## SnPb3STe2Se (Pm)
HSE06 results
remark: doubtful: it includes the strain energy of another functional's geometry
energy of mixing from SnPb3STe3 and SnPb3SSe3 in the Pmm2 structure: -0.145 meV/atom